First-principles data

We ran HSE06 (partly with r2SCAN force constants) + T-matrix and Boltzmann transport on Zr on Si's site in 4H-SiC (P63mc) (4H polytype, quasi-cubic (k) Si site, neutral, averaged over directions) (remark: the same calculation in r2SCAN missed its lab check; rough, as it's largely extrapolated to long waves; from a small supercell, whose images affect the defect strongly) and found that its lattice thermal conductivity at 300 K for a defect concentration of 1 × 10²¹ cm⁻³ is 61.9 W/(m·K).